Task: estimate the PBEsol result for AgInSe2 (space group P3m1).
Answer: density of states within about 0.2 eV of the Fermi level 0.188 states/eV per atom

Q: What does PBEsol+DMFT give for the (100) surface of Y2Cu2O5 (space group C2/m, No. 12) (11.5 Å thick) (remark: doubtful: the run may have ended in a false, metastable or unconverged electronic or spin state)?
A: The largest lasting moment of a d shell in the paramagnet is 0.691 μB and the largest instantaneous moment of a d shell is 0.912 μB.

Q: What does HSE06 give for a Pb(Al) center (site 1 of 3) in Sr2MgAu3Al4 (space group C222, No. 21) (1 of 12 replaced)?
A: The density of states within about 0.4 eV of the Fermi level is 0.402 states/eV per atom.

Q: What does PBEsol give for a Se(I) center in a sheet of SrHI (1 of 8 replaced)?
A: The substitution energy is 2.01 eV.

Q: What does r2SCAN+SOC give for the (001) surface of AgAl3 (space group P4/nmm, No. 129) (15.8 Å thick) (remark: doubtful: it includes the strain energy of another functional's geometry)?
A: The surface energy is 1.17 J/m2.

Task: estimate the HSE06 result for the (100) surface of TiGeO4 (space group I-4m2, No. 119) (3.7 Å thick).
Answer: calculated smallest direct gap 5.769 eV

Task: estimate the SOGGA result for a neutral V(Sb) center in a sheet of Sb2Te5 (calculated in a cell of 35 atoms).
Answer: work function 4.26 eV

Task: estimate the r²SCAN result for a neutral V(Si) center (next to 6 Ni and 3 Ti) in TiNiSi (space group P-62m, No. 189) (calculated in a cell of 27 atoms).
Answer: mean outward shift of the defect site's first shell of neighbours -0.108 Å and largest shift of a host atom 0.430 Å